Computed values

With PBE+D3(BJ), we obtain for NbW3Te8 [Pm, #6] an average distance from W to its 8 nearest neighbors of 2.793 angstrom.
With DFT-r2SCAN, we obtain for Mo2WAl [Imm2, #44] an average distance from W to its 8 nearest neighbors of 2.723 angstrom.